Simulation summary

hafnium zirconium oxide HfZrO4 (Pc), Mn_Hf, polar orthorhombic phase, Hf and Zr in alternate (001) planes, charge +1, spin 2, about C1 symmetry, nucleus: Hf with 7 O at 2.02 to 2.35 Å, 3.32 Å from the atom with the most spin
functional: PBEsol on HSE06 geometries
remark: a state with opposed spins is lower; the ground state is unsure
atomic spin population (Voronoi partitioning): 0.003 electrons

monoclinic HfO2 (P2_1/c), C_O–Zr_Hf, charge +3, spin 1/2, on the O site with 3 Hf at a mean 2.08 Å, about C1 symmetry, nucleus: Hf with 7 O at 2.07 to 2.20 Å, 2.91 Å from the atom with the most spin
functional: PBEsol on HSE06 geometries
atomic spin population (Voronoi partitioning): 0.011 electrons

hexagonal La2O3 (P-3m1), Al on La's site next to F on O's site, charge 0, spin 1/2, on the O site with 6 La at a mean 2.73 Å, about C1 symmetry, nucleus: La with 7 O at 2.33 to 2.74 Å, 6.68 Å from the atom with the most spin
functional: PBEsol on HSE06 geometries
remark: the cell is far too small for this state
atomic spin population (Voronoi partitioning): 0.007 electrons

diamond cubic Si (Fd-3m), Ga_Si–Cr_i, charge +1, spin 2, about Cs symmetry, nucleus: Si with 3 Si at 2.34 to 2.39 Å, 1 Ga at 2.45 Å and 1 Cr at 2.76 Å, 2.76 Å from the atom with the most spin
functional: HSE06
atomic spin population (Voronoi partitioning): 0.054 electrons
local s-channel spin population (PAW-sphere projection): 0.002 electrons
l = 1 component of the spin population in the atom's PAW sphere: 0.012 electrons
Nd↑ − Nd↓ in the atom's PAW sphere: 0.003 electrons

4H-SiC, complex formed by vanadium on the Si site and a C-site vacancy, 4H polytype, charge +1, spin 1, on the hexagonal site of C and the hexagonal site of Si, about C3v symmetry, nucleus: Si with 4 C at 1.88 to 1.89 Å, 3.28 Å from the atom with the most spin, mean of 3 alike
functional: HSE06
atomic spin population (Voronoi partitioning): 0.005 electrons
local s-channel spin population (PAW-sphere projection): 0.002 electrons
l = 1 component of the spin population in the atom's PAW sphere: 0.003 electrons

cubic Y2O3 (Ia-3), N on O's site next to a vacancy of Y, charge -3, spin 1/2, on the Y site with 6 O at a mean 2.28 Å, about C1 symmetry, nucleus: Y with 5 O at 2.12 to 2.40 Å and 1 N at 2.31 Å, 2.31 Å from the atom with the most spin
functional: HSE06
atomic spin population (Voronoi partitioning): 0.009 electrons
l = 1 component of the spin population in the atom's PAW sphere: 0.004 electrons
Nd↑ − Nd↓ in the atom's PAW sphere: 0.009 electrons
f-orbital spin population in the atom's PAW sphere: 0.004 electrons

bixbyite In2O3 (Ia-3), Hf_In–F_i, charge +1, spin 1/2, on the In site with 6 O at a mean 2.19 Å, about C1 symmetry, nucleus: In with 6 O at 2.11 to 2.34 Å, 2.34 Å from the atom with the most spin
functional: DD-PBE0 on HSE06 geometries
remark: a lower, rearranged state exists
atomic spin population (Voronoi partitioning): -0.003 electrons

β-Si3N4 (P63/m), vanadium (V, which isn't a vacancy) on Si's site, charge 0, spin 1/2, about Cs symmetry, nucleus: Si with 4 N at 1.72 to 1.73 Å, 3.08 Å from the atom with the most spin
functional: r2SCAN on HSE06 geometries
atomic spin population (Voronoi partitioning): 0.004 electrons

monoclinic ZrO2 (P21/c), Ir on Zr's site, charge +2, spin 3/2, about C1 symmetry, nucleus: Zr with 7 O at 2.03 to 2.42 Å, 3.4 Å from the atom with the most spin
functional: DD-PBE0 on HSE06 geometries
atomic spin population (Voronoi partitioning): 0.004 electrons

rutile TiO2, Y_Ti, charge 0, spin 1/2, about C1 symmetry, nucleus: O with 3 Ti at 1.92 to 2.05 Å, 2.75 Å from the atom with the most spin
functional: r2SCAN on HSE06 geometries
atomic spin population (Voronoi partitioning): 0.031 electrons

wurtzite AlN, Y_Al–V_N, charge -2, spin 1/2, about Cs symmetry, nucleus: Y with 4 N at 2.22 to 2.90 Å, part of the defect and with the most spin
functional: PBEsol on HSE06 geometries
atomic spin population (Voronoi partitioning): 0.239 electrons

Si2N2O (Cmc2_1), Ni_Si, charge -2, spin 1, about C1 symmetry, nucleus: Si with 1 O at 1.64 Å and 3 N at 1.65 to 1.76 Å, 3.16 Å from the atom with the most spin
functional: PBEsol on HSE06 geometries
atomic spin population (Voronoi partitioning): 0.007 electrons

wurtzite GaN, Fe_Ga–Zn_Ga, charge -1, spin 5/2, about Cs symmetry, nucleus: N with 2 Ga at 1.91 Å, 1 Fe at 1.92 Å and 1 Zn at 2.03 Å, 1.92 Å from the atom with the most spin
functional: r2SCAN on HSE06 geometries
atomic spin population (Voronoi partitioning): 0.228 electrons

corundum (Al2O3), Ca_Al–Si_Al, charge +2, spin 1, about C1 symmetry, nucleus: Si with 6 O at 1.80 to 1.84 Å, part of the defect, 5.28 Å from the atom with the most spin
functional: PBEsol on HSE06 geometries
atomic spin population (Voronoi partitioning): 0.000 electrons

rutile SnO2 (P4_2/mnm), Sc_Sn, charge +1, spin 1, about C2v symmetry, nucleus: Sc with 6 O at 2.01 to 2.27 Å, part of the defect, 2.27 Å from the atom with the most spin
functional: r2SCAN on HSE06 geometries
atomic spin population (Voronoi partitioning): -0.021 electrons

α-quartz SiO2, Hf_Si–O_i, charge +2, spin 1, about C1 symmetry, nucleus: Si with 4 O at 1.56 to 1.90 Å, 2.73 Å from the atom with the most spin
functional: HSE06
atomic spin population (Voronoi partitioning): 0.023 electrons
local s-channel spin population (PAW-sphere projection): 0.003 electrons
l = 1 component of the spin population in the atom's PAW sphere: 0.009 electrons
Nd↑ − Nd↓ in the atom's PAW sphere: 0.007 electrons